SnGe4Si (Pm), Sn-site In (next to 3 Ge and 1 Si), substituted fraction x = 1/4
functional: HSE06
density of states within about 0.4 eV of the Fermi level: 0.103 states/eV per atom